DFT results

Compound & Method & Forward activation barrier from the adsorbed reactant [eV] \\
\hline
the reaction MoOCl2* → MoOCl* + Cl* on Mo(110) & RPBE//rev-vdW-DF2 & 0.00 \\